Calculated properties

At the Boltzmann equation in PET-OMat, on a structure that the potential relaxed and DFT didn't level, orthorhombic SmBiAl$_{2}$O$_{6}$ in Pmn2$_{1}$ (temperature: 300) shows a share of the lattice thermal conductivity that is tunnelling between modes at 300 K by the Boltzmann equation in a learned potential of 27.87 %, a share of the heat-carrying phonons' scattering that is by four-phonon collisions at 300 K by the Boltzmann equation in a learned potential of 11.5 %, a free path beyond which half of the heat is carried at 300 K by the Boltzmann equation in a learned potential of 3.9 nm, a lattice thermal conductivity along a at 300 K by the Boltzmann equation in a learned potential of 3.51 W/(m K), a lattice thermal conductivity along b at 300 K by the Boltzmann equation in a learned potential of 2.47 W/(m K) and a lattice thermal conductivity along c at 300 K by the Boltzmann equation in a learned potential of 3.14 W/(m K).